r2SCAN run on monoclinic MoMg3N4(100) [C2/m, no. 12], film 9.0 angstroms in thickness finished: ionization potential (IP) = 4.99 eV
PBEsol+DMFT run on orthorhombic Al2NiLu [Cmcm, no. 63] finished: highest long-lived on-site d-electron moment in the paramagnetic (PM) phase = 0.000 μ_B, largest instantaneous d-electron local moment = 0.981 μ_B, m*/m_band = 1.044
HSE06 run on Ti4AuZn [P4/mmm], (110) surface, 8.5 Å film finished: E_vac − E_F = 4.24 eV
r2SCAN+rVV10 run on Zr4CN3 [P-1], Cl substituting for C, 1 in 4 finished: near-Fermi-level density of states (DOS, window half-width ≈ 0.4 eV) = 0.303 states/eV per atom
LDA run on Mg2ZnHgSe2Te2 [Amm2] (remark: doubtful: it includes the strain energy of another functional's geometry) finished: excess enthalpy over a mechanical mixture of Amm2 Zn3HgSe2Te2 and Amm2 Mg3HgSe2Te2 = 11.91 meV atom⁻¹
HSEsol run on tetragonal Au3Nb2(110) [I4/mmm, no. 139], film 4.1 angstroms in thickness finished: E_vac − E_F = 4.45 eV
GAM run on Hf2NiCu3Al2 [P3m1], (11-20) surface, 10.4 Å film (remark: doubtful: it includes the strain energy of another functional's geometry) finished: γ_surf = 2.23 J/m^2
r2SCAN run on cubic TcLiF6 [Fm-3m, no. 225], Tc_{Li}^{×} center, calculated in a cell of 32 atoms (remark: doubtful: the average over energy may be far from the value at the Fermi level itself, and can even change the other way) finished: near-Fermi-level density of states (DOS, window half-width ≈ 0.4 eV) = 0.883 states/eV per atom
r2SCAN+rVV10 run on hexagonal Fe6YSi6(10-11) [P6/mmm, no. 191], film 3.7 angstroms in thickness finished: near-Fermi-level density of states (DOS, window half-width ≈ 0.2 eV) = 0.414 states/eV per atom, degree of spin polarisation around E_F = -17.10 %, highest spin magnetic moment among all atomic sites = 2.721 μ_B
r2SCAN run on HfZrCuSi4 [Cmcm] finished: near-Fermi-level density of states (DOS, window half-width ≈ 0.4 eV) = 0.252 states/eV per atom
PBEsol run on hexagonal Ti4C2AsP [P-6m2, no. 187], Ti_{i}^{×} center, relative to the pure elements, supercell of 32 atoms finished: energy of formation = 3.40 eV
DD-r2SCANH run on rhombohedral PdLi2TeO6 [R3, no. 146], As_{Te} center, substitution level 1/4 finished: theoretical width of the largest electronic gap close to E_F = 2.911 eV, theoretical HOMO-LUMO energy gap ΔE_HL = 0.922 eV, total spin moment per cell = 1 μ_B, highest spin magnetic moment among all atomic sites = 0.130 μ_B
PBEsol run on tetragonal UCaLiF8 [I-4, no. 82], Ti_{U} center, substitution level 1/4 finished: total spin moment per cell = 2 μ_B, highest spin magnetic moment among all atomic sites = 0.643 μ_B
PBEsol run on rhombohedral GaPdRu2Sc4 [R-3m, no. 166] finished: elastic constant C33 = 212.5 GPa, elastic constant C44 = 45.74 GPa, isotropic Poisson ratio (VRH) = 0.340, polycrystalline longitudinal elastic wave velocity v_l = 5.336 km s⁻¹, isotropic aggregate V_S = 2.627 km s⁻¹, θ_D from elastic constants = 343.4 K
rMS-RPBEl run on Ca3NTe [R-3m], Br substituting for Te, 1 in 7 (remark: doubtful: it includes the strain energy of another functional's geometry) finished: substitution energy = 1.30 eV
TM run on rhombohedral PtY8Ge3Te4 [R-3m, no. 166] finished: near-Fermi-level density of states (DOS, window half-width ≈ 0.4 eV) = 0.415 states/eV per atom
HSEsol run on tetragonal Zn2CdO3 [I-4m2, no. 119] finished: theoretical width of the largest electronic gap close to E_F = 1.592 eV, theoretical HOMO-LUMO energy gap ΔE_HL = 1.592 eV
HSE06 run on tetragonal SnZrSiGeO8 [I-4m2, no. 119] finished: crystallographic density D_x = 5.429 g/cc, average nearest-neighbour interatomic distance = 1.755 Å, unit-cell edge length a = 6.627 Å, lattice parameter c = 6.110 Å, average distance between Sn and its 4 nearest neighbours = 2.147 Å, average distance between Zr and its 4 nearest neighbours = 2.095 Å
PBEsol run on Ca2ZnNAs [P4/mmm] finished: near-Fermi-level density of states (DOS, window half-width ≈ 0.4 eV) = 0.108 states/eV per atom, arithmetic mean of the Voigt and Reuss shear moduli = 55.32 GPa, Young's modulus E in the Hill approximation = 134.0 GPa, elastic constant C11 = 149.5 GPa, elastic constant C12 = 21.03 GPa, elastic constant C13 = 46.58 GPa
LDA run on ScAsTe [P4/nmm], P substituting for As, 1 in 8 finished: substitution energy = 0.05 eV
PBEsol run on trigonal InYMg [P31m, no. 157], Al_{Mg} center, substitution level 1/9 finished: near-Fermi-level density of states (DOS, window half-width ≈ 0.4 eV) = 0.442 states/eV per atom
HSE06 run on Sr2CoB2O6 [C2/m], Lu substituting for Sr, 1 in 6 (remark: not the ground state) finished: theoretical HOMO-LUMO energy gap ΔE_HL = 1.873 eV, total spin moment per cell = 8 μ_B, highest spin magnetic moment among all atomic sites = 2.688 μ_B
r2SCAN run on tetragonal ordered Cs0.5K0.5ClF [I4mm, no. 107], v_{Cs}^{×} center, calculated in a cell of 30 atoms finished: total spin moment per cell = 1 μ_B, highest spin magnetic moment among all atomic sites = 0.117 μ_B
HSE06 run on orthorhombic SrN6 [Fddd, no. 70], v_{N}^{×} center (3-fold site), N-rich limit, 56-atom supercell finished: energy of formation = 0.47 eV